Task: estimate the DFT (PBEsol) result for the (11-20) face of hexagonal VNbLi2Se4 [P-6m2] (t_film = 3.4 Å).
Answer: mean distance to the nearest neighbour 2.488 Å, distance between the film's outermost nuclei 2.245 Å and shortest distance between two atoms 2.419 Å

Task: estimate the DFT (r2SCAN) result for the (010) surface of Pb3S2Se [P21/m] (6.3 Å film).
Answer: mean distance to the nearest neighbour 2.676 Å, distance between the film's outermost nuclei 4.260 Å and shortest distance between two atoms 2.508 Å

Q: What does DFT (r2SCAN) give for the (101) surface of Ba2Zn [I4/mcm] (5.5 Å film)?
A: The mean distance to the nearest neighbour is 3.104 Å, the distance between the film's outermost nuclei is 3.765 Å and the shortest distance between two atoms is 2.712 Å.

Q: What does DFT (r2SCAN) give for the (010) surface of BaV2O6 [P21/c] (10.6 Å film)?
A: The mean distance to the nearest neighbour is 1.818 Å, the distance between the film's outermost nuclei is 10.01 Å and the shortest distance between two atoms is 1.623 Å.

Q: What does DFT (r2SCAN) give for the (1 1 0) face of tetragonal In3PtSc4 [P4/mmm] (t_film = 11.4 Å)?
A: The mean distance to the nearest neighbour is 2.965 Å, the distance between the film's outermost nuclei is 9.327 Å and the shortest distance between two atoms is 2.623 Å.

Task: estimate the DFT (r2SCAN) result for the (10-11) surface of NiCu2 [P-3m1] (10.2 Å film).
Answer: mean distance to the nearest neighbour 2.459 Å, distance between the film's outermost nuclei 8.211 Å and shortest distance between two atoms 2.421 Å

Task: estimate the DFT (r2SCAN) result for the (0 1 0) face of monoclinic Zn6AuPt2 [C2/m] (t_film = 7.6 Å).
Answer: mean distance to the nearest neighbour 2.594 Å, distance between the film's outermost nuclei 5.905 Å and shortest distance between two atoms 2.558 Å

Task: estimate the DFT (r2SCAN) result for the (11-20) surface of Nb2W3Mo4 [P-3m1] (6.7 Å film).
Answer: mean distance to the nearest neighbour 2.679 Å, distance between the film's outermost nuclei 4.553 Å and shortest distance between two atoms 2.627 Å